First-principles data

Q: What does LDA give for ordered Sn₀.₅Si₁.₅GeC in Cm (+1% biaxial strain in the (010) plane)?
A: The DOS within ~0.2 eV of EF is 0.254 states/eV per atom.